Q: What does r2SCAN give for cubic Pt7Al [Fm-3m] (uniaxial strain ∥ [111]: +1%) (remark: doubtful: the average over energy may be far from the value at the Fermi level itself, and can even change the other way)?
A: The density of states within about 0.2 eV of the Fermi level is 1.025 states/eV per atom.

Task: estimate the AM05 result for cubic VSi [P213].
Answer: density of states within about 0.2 eV of the Fermi level 0.490 states/eV per atom